First-principles data

PBEsol run on VHf2CN2 (Cm) finished: formation energy = -0.97 eV/atom
SevenNet-0 (machine-learned potential) run on Ba2TiTaO6 (Fm-3m) finished: formation energy = -3.07 eV/atom
r2SCAN run on LaLiNI (R3m) finished: formation energy = -1.47 eV/atom
MS2 run on MgCu2GeTe4 (I-42m) finished: formation energy = -0.26 eV/atom
r2SCAN run on AlRh2Mg (P4/mmm) finished: formation energy = -0.89 eV/atom
r2SCAN run on LaMg2As2 (P-3m1) finished: formation energy = -1.13 eV/atom
WC run on cubic trilithium bismuthide (remark: doubtful: it includes the strain energy of another functional's geometry) finished: formation energy = -0.57 eV/atom; vs measured: formation enthalpy = -232.3 kJ/mol
optB88-vdW run on AgYSe2 (P-421m) finished: formation energy = -1.34 eV/atom
LDA run on Y2SiTe (I41/amd) finished: formation energy = -1.14 eV/atom
r2SCAN run on TaB2F8 (C2/m) (remark: doubtful: it includes the strain energy of another functional's geometry) finished: formation energy = -2.51 eV/atom
PET-MAD-S 1.6 (machine-learned potential) run on AlCu2Ag (Ama2) finished: formation energy = -0.07 eV/atom
r2SCAN run on CuLu2O4 (Cmce) finished: formation energy = -2.77 eV/atom
RPA@r2SCAN run on PdScAs (F-43m) finished: formation energy = -1.10 eV/atom
SevenNet-l3i5 (machine-learned potential) run on TiMoN (Imma) (remark: doubtful: it relaxed to a cell whose proportions differ from the given one's by over 8%) finished: formation energy = -0.91 eV/atom
LDA run on PtRhY (Imma) (remark: doubtful: it includes the strain energy of another functional's geometry) finished: formation energy = -0.93 eV/atom
PET-OMat-S (machine-learned potential) run on Ag2Sc3 (P-3m1) finished: formation energy = -0.06 eV/atom
AM05 run on ordered Zr0.75Hf0.25N (Pmm2) (remark: doubtful: it includes the strain energy of another functional's geometry) finished: formation energy = -2.01 eV/atom
SevenNet-0 (machine-learned potential) run on In2Ni3W (P4/mmm) (remark: doubtful: it relaxed to a cell whose proportions differ from the given one's by over 8%) finished: formation energy = -0.04 eV/atom
HSE06 run on Mn3BeS4 (Cm) finished: formation energy = -1.13 eV/atom
r2SCAN run on Ga2Cu2S5 (P-3m1) (remark: doubtful: it includes the strain energy of another functional's geometry) finished: formation energy = -0.52 eV/atom
r2SCAN+D3(BJ) run on YLiOSe (R3m) finished: formation energy = -2.47 eV/atom
PBEsol run on BiBaNa (F-43m) finished: formation energy = -0.71 eV/atom
r2SCAN-L run on LaRh2B2N (I4/mmm) finished: formation energy = -1.00 eV/atom
r2SCAN run on Pd2V (Cmcm) finished: formation energy = -0.27 eV/atom